* tetragonal AgNiBa2N in P4/mmm: SOGGA (remark: without LO-TO splitting) highest optical phonon frequency at Γ 797 1/cm